Computed values

r2SCAN+rVV10 gives a SbScTe3(001) slab (P21/m) an IP of 5.2 eV.

r2SCAN predicts that the (101) surface of Ga24SnGe5O48 (P2/m) has an IP of 8.2 eV.

r2SCAN predicts that an Ag4In3LaO32Se8(20-1) slab (C2/m) has an IP of 6.0 eV.

r2SCAN gives a CaGeO8P2(311) slab (C2/c) an IP of 8.0 eV.

r2SCAN+rVV10 gives an Al2CaO4(311) slab (Fd-3m) an IP of 5.1 eV.

r2SCAN gives a Ca7O16V8Zn(10-1) slab (C2/m) an IP of 2.5 eV.

r2SCAN predicts that a B1 BaO(100) slab has an IP of 3.2 eV. Experimentally, BaO (Fm-3m) has an ionisation energy of 5 eV (photoemission threshold).

r2SCAN predicts that a BCaGaO4(010) slab (Ccc2) has an IP of 6.4 eV.

r2SCAN gives a β-B4HgO7(110) slab an IP of 7.3 eV.

r2SCAN+rVV10 gives a Ba2BrCuO2(10-14) slab (R-3m) an IP of 3.6 eV.

r2SCAN+U predicts that a CrFeO6Y2(111) slab (P21/c) has an IP of 5.6 eV.

r2SCAN predicts that a Ba2Si(001) slab (Pnma) has an IP of 2.0 eV.

r2SCAN predicts that a CdTe3Zn2(010) slab (Cc) has an IP of 5.4 eV.

r2SCAN+rVV10 predicts that a Br6HfNi(0001) slab (P-31c) has an IP of 7.1 eV.

r2SCAN predicts that a S3SnSr(001) slab (Pnma) has an IP of 6.6 eV.

r2SCAN gives the (001) surface of NaAcS2 (I41/amd) an IP of 4.7 eV.

r2SCAN predicts that a Cu2MgSnTe4(001) slab (I-42m) has an IP of 4.9 eV.

r2SCAN predicts that a Mg2O5Te(100) slab (C2/c) has an IP of 7.0 eV.

r2SCAN gives an O3PdSr2(001) slab (Immm) an IP of 3.0 eV.

r2SCAN+rVV10 predicts that a Cu2Te4Tl2Zr(010) slab (C222) has an IP of 4.1 eV.

r2SCAN gives a CuGaSeTe(010) slab (Cc) an IP of 5.1 eV.

r2SCAN predicts that an orthorhombic GaLuO3(121) slab has an IP of 6.6 eV.

r2SCAN+rVV10 gives the (110) surface of zinc-blende MgSe (F-43m) an IP of 6.5 eV.

r2SCAN predicts that a B4Se7Sr(010) slab (Pmn21) has an IP of 4.9 eV.

r2SCAN+rVV10 predicts that the (001) surface of ZnSb2F8 (C2/m) has an IP of 6.8 eV.

r2SCAN+U predicts that the (110) surface of Pb2MgTeO6 (C2/m) has an IP of 5.0 eV.

r2SCAN predicts that a BiNO4(100) slab (Aem2) has an IP of 8.5 eV.

r2SCAN+rVV10 gives a GdHgRbS3(010) slab (Cmcm) an IP of 3.8 eV.

r2SCAN predicts that an AlMoO3(001) slab (P21/m) has an IP of 4.4 eV.

r2SCAN gives a GeN4Sr4(001) slab (P21/c) an IP of 1.9 eV.

r2SCAN+rVV10 gives a Ge2O7Sc2(101) slab (P21/m) an IP of 7.5 eV.

r2SCAN+rVV10 gives the (11-20) surface of Rb6SBr4 (R-3c) an IP of 3.4 eV.